Formula & Space group & System & Theory & Theoretical Kane energy of the transition across the least direct gap [eV] \\
\hline
silver tetrathioarsenate (Ag$_{3}$AsS$_{4}$) & Pmn2$_{1}$, No. 31 & gap: HSE06, wavelength: 589, thickness: 500 & r²SCAN+rVV10 & 1.14 \\
Al4SiC4 & Pnma & gap: HSE06, wavelength: 589, thickness: 500 & r²SCAN & 0.00 \\